Computed values

PET-OMat-S (machine-learned potential) run on Sc₂TiZn₆ (P6/mmm) finished: E_form = -0.30 eV atom⁻¹
r2SCAN run on La₃Sn₂Zn₂ (Immm) finished: E_form = -0.73 eV atom⁻¹
PET-MAD-S 1.6 (machine-learned potential) run on AlGa₃Hg₂Se₄ (Cm) finished: E_form = -0.55 eV atom⁻¹
PBEsol run on Bi₃Cu₈In₆SbSn₆ (Pm) finished: E_form = 0.02 eV atom⁻¹